| crystal | symmetry | method | electron effective mass [m_e] |
|---|---|---|---|
| Cd2Pb2SeS3 | C2, no. 5 | DFT-r2SCAN | 0.18 |
| CsGeF3 | R3c | DFT (LDA) | 0.80 |